monoclinic ZrO2 in P21/c, Ir on Zr's site, charge 0, spin 1/2, about C1 symmetry, nucleus: Zr with 7 O at 2.05 to 2.26 Å, 3.2 Å from the atom with the most spin by r2SCAN on HSE06 geometries (remark: hardly checked against measurements for such a metal; the isotropic part is numerically unsure by about 3 MHz; the isotropic part lacks core polarization; in a test radical the isotropic part was over 25% off the all-electron value) → ⁹¹Zr isotropic hyperfine coupling constant -15.7 MHz
HfZrO4 (hafnium zirconate) in Pc, monoclinic, substitutional magnesium impurity at the hafnium site paired with a substitutional strontium impurity at the hafnium site, polar orthorhombic phase, Hf and Zr in alternate (001) planes, charge -1, spin 1/2, about C1 symmetry, nucleus: Zr with 7 O at 2.04 to 2.50 Å, 3.46 Å from the atom with the most spin by PBEsol on HSE06 geometries (remark: this charge is never the stable one; the isotropic part is numerically unsure by about 3 MHz; the isotropic part lacks core polarization) → ⁹¹Zr isotropic hyperfine coupling constant 4.53 MHz